DFT results

amorphous In-Ga-Zn oxide (In:Ga:Zn = 1:2:1), In atom (with a share of the trapped electrons; neighbours O at 2.17, 2.22, 2.35 and 2.37 Å; nearest metal Ga at 2.65 Å; 4.55 Å from the defect) at interstitial H (charge -1; as a hydroxyl; nearest metals Ga at 2.3 Å, Zn at 2.3 Å, In at 2.6 Å, Ga at 2.8 Å and Ga at 3.0 Å) by r2SCAN ΔSCF (remark: not checked against measurements; a learned potential made the glass; it may ionize in a larger cell; metals trap two of the electrons, and in HSE06 such forms are almost never as stable as charge +1; without the cell's charged background, about 0.2 eV higher per unit of positive charge) → core-level In 3d binding-energy shift (relative to its element's mean in the defect-free film) -0.67 eV
single Co atom on freestanding 1H-phase MoSe2 monolayer with two Se vacancies on opposite faces at nearest sites by r2SCAN+rVV10 (remark: not checked against measurements; assumes that the spin changes freely; leaving the opening costs more) → barrier to pass through the sheet from where it lands 1.26 eV
reaction NH* + O* → OH* + N* on Mo(110) by optB88-vdW//rev-vdW-DF2 (remark: the same calculation in rev-vdW-DF2 missed its lab check) → activation barrier from the separately adsorbed reactants 1.65 eV
amorphous InGaO_x (In/Ga = 1/1), O atom (bonded to 2 In and 2 Ga; 3.01 Å from the defect) at an O vacancy holding one H (charge +1; as H on metal; the missing O was bonded to 4 In; nearest metals In at 2.2 Å, In at 2.3 Å, In at 2.4 Å, In at 2.5 Å and In at 3.7 Å) by r2SCAN meta-GGA (remark: not checked against measurements; a learned potential made the glass; without the cell's charged background, about 0.2 eV higher per unit of positive charge; with the core hole its sign may differ) → initial-state O 1s binding-energy shift (relative to its element's mean in the defect-free film) -0.12 eV, initial-state O 1s binding-energy shift (relative to the same atom without the defect) -0.04 eV
reaction AlH3(N(CH3)3)* → AlH3* + N(CH3)3* on Al/Ni-terminated NiAl(110) precovered with 6.4 Cl per nm², surface cell area 0.94 nm² by harmonic transition-state theory on r2SCAN+rVV10//rev-vdW-DF2 (remark: the same calculation in rev-vdW-DF2 missed its lab check on clean surfaces' barriers; the layer rearranges into a higher form than its reference, and a lower one may exist; the search may have missed a lower arrangement of the layer; only an estimate, as no saddle converged; may be too fast, as any rise to the separated fragments isn't counted) → log10 of the forward rate constant in s⁻¹ (200 °C) -1.4, log10 of the forward rate constant in s⁻¹ (300 °C) 1.5, log10 of the forward rate constant in s⁻¹ (400 °C) 3.6
amorphous SiO2 film surface with an areal OH density of 4.1/nm², reaction [C11H19O2]* + Hf(NMe2)4 → NMe2* + [C11H19O2]Hf(NMe2)3* (Hf(NMe2)4 = tetrakis(dimethylamido)hafnium) at a full inhibitor layer of 2,2,6,6-tetramethyl-3,5-heptanedione (enol) (bound by Hthd + OH* → C11H19O2* + H2O; 1.4 per nm²), less one molecule per cell,, lateral cell area 1.45 nm², under 10 Pa of gas by transition-state theory on HSE06-D3(BJ)//r2SCAN+rVV10 (remark: not checked against measurements; from a constrained structure, not a true saddle; one patch of a glass that a learned potential made; the product can fall back, so it assumes a further step that takes 1 s; the slab has a lower form; with estimated vibrations) → log10 of the net rate per site in s⁻¹, ignoring competing reactions (150 °C) -32.3, log10 of the net rate per site in s⁻¹, ignoring competing reactions (250 °C) -29.6, log10 of the net rate per site in s⁻¹, ignoring competing reactions (350 °C) -27.8
In-site Cd in free-standing InSe single layer by r2SCAN+rVV10 (remark: a lower bound, as the guest's own compounds aren't counted; not checked against measurements) → formation energy when neutral (In-rich, with Cd from hcp Cd) 1.08 eV, formation energy when neutral (Se-rich, with Cd from hcp Cd) -0.12 eV
hexagonal Ti5Si3 in P63/mcm, hexagonal, migration of the W interstitial by r2SCAN meta-GGA → magnetic moment of W (at the transition state) 0.0 μB, relaxation volume (at the transition state) 17.4 Å³, shortest W-Ti distance (at the transition state) 2.26 Å, shortest W-Si distance (at the transition state) 2.84 Å
a-InGaZnO (In:Ga:Zn = 3:1:2), Zn atom (bonded to 4 O at 1.95 to 2.12 Å), pristine, quenched model 3 by r2SCAN meta-GGA (remark: such values missed their lab check; a learned potential made the glass) → quadrupole coupling C_Q of ⁶⁷Zn 34.0 MHz, field-gradient asymmetry η 0.46
gaseous SiHMe3, name: trimethylsilane by B2GP-PLYP-D3(BJ)//ωB97X-D3(BJ) (remark: not checked against measurements) → vertical ionization energy 10.76 eV, adiabatic ionization energy 9.58 eV
slab model of the monoclinic HfO2 (011) surface (P21/c, free-standing, 8 cation layers), unpassivated by r2SCAN+rVV10 (remark: the same calculation in HSE06 missed its lab check; the k-mesh can miss a band edge) → ionisation energy (from the bulk band edge, mean of both faces) 6.36 eV
tetragonal (P42/nmc) ZrO2 with Ti on 12.5% of the cation sites, clamped to the polar phase's (001) plane at -2% biaxial strain, in its own lowest orientation, one quasi-random Zr28Ti4O64 cell by r2SCAN+rVV10 → effective coordination number of Ti 4.9, mean bond length of Ti 1.913 Å, effective coordination number of Zr 6.7, mean bond length of Zr 2.133 Å, effective coordination number of O 3.2, mean bond length of O 2.099 Å